Simulation summary

LaPt2GeSi (Pmm2) (+3% biaxial strain in the (100) plane) was studied in PBEsol, where its first-shell Si bond distance (max.) equals 2.550 Å and its ε_⊥ (normal to the (100) plane) equals -2.862 %.
strontium titanium tin oxide (Sr2TiSnO6) (I4/m) (+0.8% uniaxial strain along [001]) was studied in PBEsol, where its computed energy gap equals 3.0 eV.